Within r²SCAN, lanthanum impurity atoms dissolved in CoSi2 in #225 (rich limits set by the pure elements or spontaneous vacancies, ignoring other compounds) (remark: this method missed its lab check; this route is in doubt) is found to have an activation energy for Si-vacancy-mediated diffusion at equilibrium under Co-rich conditions, referenced to the most stable site of 1.33 eV and a Si-rich equilibrium activation enthalpy of diffusion via V_Si, with its most stable site as the zero of energy of 1.95 eV.
Within PBEsol on r²SCAN geometries, dissolved Ca in MoSi2 in I4/mmm (rich limits set by the pure elements or spontaneous vacancies, ignoring other compounds) (remark: the same calculation in r2SCAN missed its lab check; may not be converged with the cell's size; this route is in doubt) is found to have an activation energy for Si-vacancy-mediated diffusion at equilibrium under Mo-rich conditions, referenced to the most stable site of 2.01 eV and a Si-rich equilibrium activation enthalpy of diffusion via V_Si, with its most stable site as the zero of energy of 3.99 eV.
Dissolved Ge in NbSi2 in P6222 (rich limits set by the pure elements or spontaneous vacancies, ignoring other compounds) was studied in RPBE on r²SCAN geometries (remark: the same calculation in r2SCAN missed its lab check), where its activation energy for Si-vacancy-mediated diffusion at equilibrium under Nb-rich conditions, referenced to the most stable site equals 2.14 eV and its Si-rich equilibrium activation enthalpy of diffusion via V_Si, with its most stable site as the zero of energy equals 2.93 eV.
Within PBEsol on r²SCAN geometries, lithium impurity atoms dissolved in IrSi in #62 (rich limits set by the pure elements or spontaneous vacancies, ignoring other compounds) (remark: the same calculation in r2SCAN missed its lab check) is found to have an activation energy for Si-vacancy-mediated diffusion at equilibrium under Ir-rich conditions, referenced to the most stable site of 2.91 eV and a Si-rich equilibrium activation enthalpy of diffusion via V_Si, with its most stable site as the zero of energy of 7.27 eV.